Computed values

At the DD-r2SCANH with spin-orbit coupling level, Bi2Si2O7 [P-1, triclinic] shows a DD-r2SCANH minimum direct gap minus fundamental gap of 0.04 eV.